Simulation summary

1. ZnZr3 (space group Pmmn, #59): PBEsol formation energy per atom -0.10 eV per atom
2. CsTlO2 (space group R-3m, #166): r2SCAN formation energy per atom -1.05 eV per atom
3. V4CuZn (space group P4/mmm): PET-OMat-S (machine-learned potential) formation energy per atom 0.02 eV per atom
4. Li7O2I3 (space group I4/mmm, #139): r2SCAN formation energy per atom -1.72 eV per atom
5. In6Al2Sb5As3 (space group Cm, #8): PBEsol formation energy per atom -0.13 eV per atom
6. Ag4TiGeS6 (space group P1, #1): PBEsol formation energy per atom -0.45 eV per atom
7. TaCu3Al2 (space group P4/mmm, #123): PBEsol formation energy per atom -0.16 eV per atom
8. double perovskite Ba2LuTaO6: LDA formation energy per atom -3.60 eV per atom
9. Sr2HfSe4 (space group Pbam): SevenNet-l3i5+D3(BJ) (machine-learned potential) formation energy per atom -1.75 eV per atom
10. Cs2CdBr (space group Cmcm): PET-MAD-S 1.6 (machine-learned potential) formation energy per atom -1.06 eV per atom
11. InSnBr3 (space group C2/m, #12): LDA (remark: doubtful: it includes the strain energy of another functional's geometry) formation energy per atom -0.89 eV per atom
12. NbWSbP (space group Imm2, #44): TM formation energy per atom -0.30 eV per atom
13. CdRh2Sn (space group Fm-3m, #225): r2SCAN formation energy per atom -0.38 eV per atom
14. TiRuAl (space group Cmcm, #63): r2SCAN formation energy per atom -0.61 eV per atom
15. Ag3InGa2Te6 (space group C2, #5): optB88-vdW formation energy per atom -0.30 eV per atom
16. Ta3Tl (space group P4/mmm, #123): RPA@r²SCAN formation energy per atom 0.18 eV per atom
17. In2Ga3N3Sb2 (space group R3m, #160): r2SCAN formation energy per atom -0.08 eV per atom
18. NbW2MoSi8 (space group Cmmm, #65): r2SCAN formation energy per atom -0.38 eV per atom
19. ScCuIn (space group P63/mmc): r2SCAN formation energy per atom -0.40 eV per atom
20. Cu3Sb (space group I4/mmm, #139): vdW-DF-cx formation energy per atom 0.10 eV per atom; vs experiment: Cu3Sb (phase not stated): formation enthalpy -2.5 kcal/mol (298 K)
21. ScHf2N (space group Cmmm, #65): HSE06 formation energy per atom -0.91 eV per atom
22. Sr2PtPd (space group Fm-3m, #225): HSE06 (remark: doubtful: it includes the strain energy of another functional's geometry) formation energy per atom -0.71 eV per atom
23. GeSi3C3Sn (space group Cm, #8): PBEsol formation energy per atom 0.28 eV per atom
24. Fe2Ga2S5 (space group P-3m1, #164): r²SCAN+rVV10 (remark: not the ground state) formation energy per atom -0.70 eV per atom
25. PtPd2In (space group P4/mmm, #123): vdW-DF3-opt2 formation energy per atom -0.41 eV per atom
26. TiAl (space group P4/mmm): PET-OMAD-S (machine-learned potential) formation energy per atom -0.12 eV per atom; vs experiment: TiAl (L10 (γ), P4/mmm): formation enthalpy -75.3 kJ/mol (298 K)
27. YCuAu2 (space group I4/mmm, #139): LDA (remark: doubtful: it includes the strain energy of another functional's geometry) formation energy per atom -0.49 eV per atom
28. ordered PdIn0.5Ga0.5 (space group P4/mmm, #123): vdW-DF-cx formation energy per atom -0.53 eV per atom
29. CsZnP (space group P6_3/mmc, #194): SCAN formation energy per atom -0.50 eV per atom
30. Mg3AlGaO6 (space group R3m, #160): LDA formation energy per atom -2.85 eV per atom
31. In2SiS (space group R-3m, #166): RPA@r²SCAN formation energy per atom -0.08 eV per atom
32. SrCuGe2Si (space group I4mm, #107): PBEsol formation energy per atom -0.38 eV per atom